Simulation summary

1. Ba2CaBi2 in Cmc21: r2SCAN (remark: signs depend on the cell's orientation) frequency-doubling coefficient d32 -32.5 pm/V, frequency-doubling coefficient d33 19.5 pm/V, frequency-doubling coefficient d31 0.32 pm/V
2. ZrPO4 in #8: r2SCAN root-mean-square displacement of Zr along one axis at 0 K 0.034 Å, root-mean-square displacement of P along one axis at 0 K 0.040 Å, root-mean-square displacement of O along one axis at 0 K 0.060 Å